## amorphous In-Ga-Zn-O (In:Ga:Zn = 4:2:3), nearest metal to an H on metal at an O vacancy holding one H (charge -1; with two electrons trapped on metals)
r2SCAN ΔSCF results
remark: not checked against measurements; a learned potential made the glass; without the cell's charged background, about 0.2 eV higher per unit of positive charge; some sites may ionize in a larger cell; some sites include a lasting rearrangement of the glass; most sites are probably less stable than at charge +1
core-level Ga 2p binding-energy shift (relative to its element's mean in the defect-free film, mean over 5 sites where that is Ga): 0.11 eV
core-level Ga 2p binding-energy shift (relative to its element's mean in the defect-free film, lowest of 5 sites where that is Ga): -0.08 eV
core-level Ga 2p binding-energy shift (relative to its element's mean in the defect-free film, highest of 5 sites where that is Ga): 0.25 eV

## m-HfO2, Li_i migration, path: the lowest for long-range travel within one plane, charge +1
HSE06 results
remark: not checked against measurements
lowest principal value of the saddle's elastic dipole less the ground state's orientation average (positive if it expands the crystal): -5.0 eV
middle principal value of the saddle's elastic dipole less the ground state's orientation average (positive if it expands the crystal): 7.3 eV
highest principal value of the saddle's elastic dipole less the ground state's orientation average (positive if it expands the crystal): 10.7 eV